First-principles data

Within HSE06 hybrid DFT, Ni hopping between interstitial positions in β-Ga2O3 (q=+2, unpaired electrons: 2) is found to have a migration barrier along [0 1 0] of 0.58 eV.
Within HSE06 hybrid DFT, Ag hopping between interstitial positions in zircon-type HfSiO4 (q=0, unpaired electrons: 1) is found to have a migration barrier along [0 0 1] of 0.08 eV.
Ge hopping between interstitial positions in zinc-blende ZnSe (q=+2) was studied in RPA+ on HSE06's orbitals (remark: this method missed its lab check), where its Em (3D) equals 0.74 eV.
Within RPA+ on r²SCAN's orbitals, In migration by the interstitial mechanism in Ge (diamond-cubic, charge +1) (remark: r2SCAN's gap at that k-point is only 0.28 eV in one structure, and the RPA is unsure at small gaps) is found to have an Em (3D) of 1.24 eV.
Within RPA+ on r²SCAN's orbitals, Au hopping between interstitial positions in β-Si3N4 (q=-1) (remark: this method missed its lab check) is found to have a migration barrier along [0 0 1] of 0.13 eV.
Within r2SCAN meta-GGA, Au hopping between interstitial positions in ordered crystalline ZnGaInO4 (q=+1) (remark: r2SCAN's barrier changed by +0.31 eV from the smaller supercell to the larger, so it may not be converged in the cell's size) is found to have a migration barrier along [0 1 0] of 1.08 eV, an upper-bound migration barrier for 2D percolation within the (0 0 1) plane of 1.32 eV and an upper limit of the migration energy for three-dimensional diffusion of 2.78 eV.
Ge migration by the interstitial mechanism in SiC (space group F-43m) (3C, charge +4) was studied in r2SCAN meta-GGA, where its Em (3D) equals 4.03 eV.
P hopping between interstitial positions in zinc-blende BN (q=-1) was studied in RPA+ on HSE06's orbitals (remark: The r2SCAN search in the smaller supercell gave a path whose top lies 0.3 eV above this path's highest saddle in that same cell; this method missed its lab check), where its Em (3D) equals 5.75 eV.
Hf migration by the vacancy mechanism in La2O3 (space group P-3m1) (hexagonal, on La's site, paired with a vacancy of La, charge -2) was studied in HSE06 hybrid DFT, where its Em in the (0 0 1) plane equals 1.68 eV and its energy at the top of the highest solute-atom jump equals 1.66 eV.
Within CCSD(T) embedded in RPA+, Au hopping between interstitial positions in zinc-blende GaP (q=+1) (remark: In earlier runs, with structures that HSE06 relaxed itself, its barrier was 0.37 eV, so r2SCAN's may not suit this or the later methods) is found to have an Em (3D) of 0.50 eV.
Within RPA+ on HSE06's orbitals, Mg hopping between interstitial positions in ordered zinc-blende Si0.5Ge0.5 (q=+2) is found to have an Em (3D) of 0.93 eV.
Within HSE06 on a learned potential's paths, Mg vacancy diffusion in rock-salt MgS (ion charge: 2, path: the easiest) is found to have a diffusion energy barrier of 1.13 eV.
Within HSE06 on a learned potential's paths, Se vacancy diffusion in InSiSe3 (space group P-31m, #162) (ion charge: -2, path: the easiest) is found to have a diffusion energy barrier of 1.83 eV.
In hopping between interstitial positions in diamond-cubic Si (q=+1) was studied in r2SCAN meta-GGA, where its Em (3D) equals 1.03 eV.
N hopping between interstitial positions in garnet Al5Y3O12 (q=+3) was studied in r2SCAN meta-GGA, where its Em (3D) equals 1.04 eV.
N hopping between interstitial positions in zinc-blende InP (q=0, unpaired electrons: 1) was studied in HSE06 hybrid DFT (remark: In r2SCAN, at the highest saddle, a mostly filled level lies 0.20 eV above the host's conduction edge, so with that method's gap the defect may not hold this charge there), where its Em (3D) equals 1.44 eV.